| Crystal | Space group | System | observed | Method | Calculated band gap [eV] |
|---|---|---|---|---|---|
| IrCo2Al | - | (110)-oriented slab, about 7 Å thick | - | SOGGA | 0.0 |
| Mg2SeTe | R3m | (11-20) surface, 15.3 Å film | - | HSE06 | 3.0 |
| Mg2Hf2Pt3 (10-11) | R-3m | 11.7 Å film | - | rev-vdW-DF2 | 0.0 |
| CaCoSb2 | - | (101)-oriented slab, about 8 Å thick (on the ordered crystal's own axes), with Sn for the outermost Sb | - | TASK | 0.0 |
| TaWReS6 | Cm | 2D form, 1 layer | - | HSE06+D3(BJ) | 1.9 |
| Hf3Rh2CuGaAl2 | Amm2 | (010) surface, 6.2 Å film | - | r2SCAN+SOC | 0.0 |
| θ-CuGa2 | P4/mmm | (001) surface, 17.3 Å film | - | v2-sregTM | 0.0 |
| BaCu2O2 | I41/amd | - | - | AM05 | 1.3 |
| CrCuAl (101) | P4/nmm | 8.3 Å film | - | WC | 0.0 |
| Rh5AgIn4 | P4/mmm | - | - | r2SCAN+D3(BJ)-ATM | 0.0 |
| TiV2Ir | Ama2 | - | - | MS0 | 0.0 |
| Rb2RhCo2S4 (110) | Fmmm | 4.9 Å film | - | HSE06 | 1.4 |
| ZnIn2Se4 | P-42m | - | ZnIn2Se4 (defect chalcopyrite, I-4): band gap 1.82 eV (photoelectric) | DD-RSH-CAM | 2.0 |
| Ti3B3N | Cmcm | - | - | LDA | 0.0 |
| CaCu9Cd2 (100) | P4/mbm | 8.3 Å film | - | r2SCAN+SOC | 0.0 |
| Li5CaZn5Sn | Cm | - | - | SG4 | 0.0 |